Formula & Space group & Case & Method & Remark & Result \\
\hline
Au2Cu & I4/mmm & (001) surface, 5.7 Å film & DFT-HSE06 & doubtful: it includes the strain energy of another functional's geometry & surface energy σ 0.8 J m⁻² \\
Ni4CaGe6 & I-42m & - & r2SCAN+SOC & - & DOS near E_F (about ±0.4 eV) 0.418 states/eV per atom \\
Sc5Fe & C2/m & (100) surface, 15.3 Å film & DFT-HSE06 & doubtful: it includes the strain energy of another functional's geometry & surface energy σ 1.1 J m⁻² \\
Mo5Nb2Ta & I4/mmm & - & DFT-HSE06 & - & DOS near E_F (about ±0.2 eV) 0.446 states/eV per atom \\
Pd3Pt & P-6m2 & - & TASK & - & DOS near E_F (about ±0.2 eV) 1.885 states/eV per atom; mean carrier speed at the Fermi energy 2.735 10⁵ m/s \\
PbCaBa2Se4 & P2/m & - & MACE-MPA-0 (machine-learned potential) & - & average volume per atom 33 Å³ per atom \\
MoLi2OF5 & Cm & neutral F vacancy (site 2 of 3), 27-atom host supercell, chemical potentials taken from the elemental phases & DFT-HSE06 & doubtful: it includes the strain energy of another functional's geometry & energy of formation 4.8 eV \\
CrMo2S2Se4 & P3m1 & - & CAM-B3LYP & not the ground state; doubtful & computed largest spacing between adjacent energy levels near the Fermi level 0.422 eV; computed occupied-unoccupied gap 0.422 eV \\
Ga6Pt4La & P-6m2 & Pt-site Pd (8-fold site), 1-in-12 replacement & DFT-r2SCAN & - & DOS near E_F (about ±0.4 eV) 0.347 states/eV per atom \\
SnFeAg2S4 & Fmm2 & Sn-site Ge, 1-in-4 replacement & DFT-HSE06 & - & computed largest spacing between adjacent energy levels near the Fermi level 1.484 eV; computed occupied-unoccupied gap 1.484 eV; net spin magnetic moment per cell 0.000 μB; largest local magnetic moment (spin contribution) 3.401 μB \\
Zn3AgBa2Sb4 & C222 & Sb-site Sn (site 1 of 3), 1-in-12 replacement & DFT-PBEsol & - & DOS near E_F (about ±0.4 eV) 0.247 states/eV per atom \\
AlCuCa(1 0 0) surface & I4/mmm & 4.3 Å thick film & DFT-HSE06 & doubtful & CBM depth below vacuum 2.8 eV \\
MnCo5 & P4/mmm & - & SevenNet-0 (machine-learned potential) & - & compression modulus 128 GPa \\
antifluorite Li2O(1 1 0) surface & - & 4.9 Å thick film & DFT-r2SCAN & - & CBM depth below vacuum 1.4 eV \\
GaBiO3 & Pmc21 & - & DFT-PBEsol & - & compression modulus 101 GPa \\
La2WN4 & Fddd & - & DFT-r2SCAN & - & heat of formation -1.4 eV atom⁻¹ \\